ordered Ga0.25Al0.75P in P-43m, cubic, Co in an interstitial position (Co_i), chemically ordered alloy
functional: DD-RSH-CAM
minimum Co–P interatomic distance in charge state +2: 2.40 Å
minimum Co–Al interatomic distance in charge state +1: 2.49 Å